TiSeS4 [P2/m], -2.4% biaxial strain in the (100) plane by PET-OMAD-S+D3(BJ) (machine-learned potential) => volume 17.7 Å³ per atom
CuZnO2 [No. 156], under uniaxial strain of +1% in the [1-100] direction by DFT (r2SCAN) => volume 11.6 Å³ per atom